Simulation summary

aqueous-phase [V(OH)₃(H₂O)₃], octahedral triplet, two unpaired electrons
functional: ωB97M-V/SMD//B3LYP-D4 with no outer waters
smallest Wiberg bond order among the V–OH bonds: 0.59
maximum V–OH Wiberg bond index: 0.70
smallest V–O(water) Wiberg bond index (WBI): 0.18
maximum V–OH₂ Wiberg bond index: 0.27